First-principles data

Cd4Zn2Se5Te (space group P3m1, #156), at 2 GPa by r2SCAN -> volumetric strain -3.527 %
LiIn4F5 (space group I4/m, #87) by r2SCAN -> conduction-band effective mass 0.27 mₑ
Ga3Al2P4Sb (space group R3m, #160) by vdW-DF-cx (remark: doubtful: the gap is so narrow that the bands may be crossed or inverted) -> theoretical E_gap 0.14 eV
Zn4SnSiO8 (space group I-4, #82) by MACE-MPA-0 (machine-learned potential) -> volume 12.9 Å³ per atom
Fr2NaGaCl5F (space group I4mm, #107), +5.4% shear deformation between [110] and [001] by r2SCAN -> E_strained − E_unstrained 4.312 meV/atom, shear stress component 0.964 GPa
ZrGeO4 (space group I-4m2, #119) by HSE06 -> theoretical E_g (direct) 5.238 eV
TiNb2Mn3 (space group P4/mmm, #123), -0.5% uniaxial deformation along [100] by SevenNet-l3i5 (machine-learned potential) (remark: without LO-TO splitting) -> maximum zone-center phonon frequency (no LO-TO splitting) 295 cm^-1
Pb3Zn2SeTe4 (space group R3m, #160) by optB88-vdW -> conduction-band effective mass 0.50 mₑ